Simulation summary

## InGa4P4Sb (Imm2)
HSE06 results
E_f: -0.38 eV/atom

## CaZr4Zn5 (P4/mmm)
r²SCAN results
D(E) averaged from about 0.2 eV below to about 0.2 eV above EF: 0.353 states/eV per atom

## Mg3Hf3Zr (P6_3/m), neutral hafnium monovacancy, 28-atom supercell
MS2 results
D(E) averaged from about 0.4 eV below to about 0.4 eV above EF: 0.869 states/eV per atom

## (pentafluorophenyl)silver(I) (AgC6F5) (Cmcm), boron substitutional on carbon (site 1 of 4), 4.17% B-doped
r2SCAN+D3(BJ) results
net spin magnetisation per cell: 1 μ_B
max. atomic spin moment ms: 0.135 μ_B

## Pa3P4 (I-43d), neutral protactinium monovacancy, 28-atom cell, Pa-rich growth conditions
r2SCAN-L results
remark: doubtful: it includes the strain energy of another functional's geometry
formation energy: 3.68 eV

## Ca2MgS3 (Immm)
WC results
average volume per atom: 20.9 Å³/atom

## WRh8 (I4/mmm)
HSE06 results
E_f: -0.21 eV/atom

## Cu2SiSeTe2 (Cmc2_1), (010) facet, 3.5 Å thick layer
GGA-PBEsol results
ionization energy: 4.83 eV